Computed values

| compound | space group | functional | calculated density [g/cm^3] | average nearest-neighbor distance ⟨d_NN⟩ [Å] | unit-cell edge length a [Å] | lattice parameter c [Å] | ⟨d⟩ from the Si site to its 6 NNs [Å] |
|---|---|---|---|---|---|---|---|
| Ga1 La1 Pd1 Si1 | R3m, No. 160 | DFT (r2SCAN) | 6.866 | 2.674 | 4.212 | 16.20 | 2.645 |